Calculated properties

Formula	System	Theory	Remark	Result
the gas-phase protolysis Ta(CH3)Cl2I2 + HI → TaCl2I3 + CH4	-	ωB97X-D3(BJ)	-	entropy of the singlet transition state relative to the separated reactants at 298 K and 1 bar -170.4 J/(mol K); zero-point vibrational energy contribution to the enthalpy of activation from separated reactants along the singlet path 3.3 kJ/mol
the gas-phase protolysis Pt(CH3)Cp(OH)2 + H2O → PtCp(OH)3 + CH4	-	ωB97X-D3(BJ)	-	entropy of the singlet transition state relative to the separated reactants at 298 K and 1 bar -166.5 J/(mol K); zero-point vibrational energy contribution to the enthalpy of activation from separated reactants along the singlet path -1.5 kJ/mol
the gas-phase oxidative addition Ir(CH2CHCH2)(CO)3 + N2H4 → Ir(CH2CHCH2)(NH2)2(CO)3	-	ωB97X-D3(BJ)	-	entropy of the singlet transition state relative to the separated reactants at 298 K and 1 bar -119.7 J/(mol K); zero-point vibrational energy contribution to the enthalpy of activation from separated reactants along the singlet path -12.4 kJ/mol
the gas-phase ligand exchange Ru(CH3)Cp(CO)2 + SiH3N(CH3)2 → Ru(N(CH3)2)Cp(CO)2 + SiH3CH3	-	ωB97X-D3(BJ)	-	entropy of the singlet transition state relative to the separated reactants at 298 K and 1 bar -212.8 J/(mol K); zero-point vibrational energy contribution to the enthalpy of activation from separated reactants along the singlet path 4.9 kJ/mol
the gas-phase reaction GeH3Ph → GeH2 + C6H6	-	PBE0-D3(BJ)	not checked against measurements	molar entropy of activation for one step at 298 K and 1 bar 0 J/(mol K)
gas-phase oxidative addition Ir(EtCp)(CO) + SiH4 → IrH(EtCp)(SiH3)(CO)	-	ωB97X-D3(BJ)	-	ΔS_act at 298 K and 1 bar (triplet PES, separated reactants as reference) -143.6 J/(mol K); ΔE_ZPE (triplet TS minus separated reactants) 0.6 kJ/mol
gas-phase conversion of B(CH3)(NH2)2 to B(NH2)3 via protonolysis by NH3 with release of CH4	-	ωB97X-D3(BJ)	-	entropy of the singlet transition state relative to the separated reactants at 298 K and 1 bar -140.3 J/(mol K); zero-point vibrational energy contribution to the enthalpy of activation from separated reactants along the singlet path -6.4 kJ/mol
gas-phase reaction Ir(hfac)(CO) + CH3OH → IrH(CH3O)(hfac)(CO)	hfac: hexafluoroacetylacetonate	ωB97X-D3(BJ)	-	entropy of the singlet transition state relative to the separated reactants at 298 K and 1 bar -174.0 J/(mol K); zero-point vibrational energy contribution to the enthalpy of activation from separated reactants along the singlet path -5.2 kJ/mol